DFT results

formula & space group & case & method & result \\
\hline
InSc2N3 & #139 & +1.5% (001) biaxial strain & GW (G0W0 from HSE06) & calculated direct band gap 1.726 eV \\
TiCa6O8 & #225 & - & r²SCAN & mass density 3.312 g/cm^3; average distance from each atom to its closest neighbor 2.192 Å; a 9.416 Å; mean distance between the titanium site and the 6 closest atoms 2.006 Å \\
damiaoite (In2Pt) & - & under uniaxial strain of +0.75% in the [110] direction & GGA-PBEsol & DOS near E_F (about ±0.2 eV) 0.378 states/eV per atom; average Fermi velocity 11.38 10⁵ m/s; energy relative to the unstrained structure 0.365 meV/atom; uniaxial stress (tension positive) 0.693 GPa \\
Rb2Na2HfS4 & C222 & - & r²SCAN & mean atomic volume 32.5 A^3/atom \\
AuCa2P & #225 & - & HSE & calculated E_g 0.64 eV \\
Hg3Cd4S6Se & #160 & under 2 GPa pressure & PET-MAD-S 1.6+D3(BJ) (machine-learned potential) & mean atomic volume 25.0 A^3/atom \\
AgLi3Br4 & #121 & - & GGA-PBEsol & ε(0) 5.2 \\
AuMg5 & P-62m & - & r²SCAN+SOC & DOS near E_F (about ±0.2 eV) 0.250 states/eV per atom \\